SnPtZr (space group F-43m, #216), Ga_{Sn}, 1 in 16; r²SCAN+rVV10; calculated width of the largest electronic gap close to EF: 1.136 eV; calculated HOMO-LUMO gap: 0.000 eV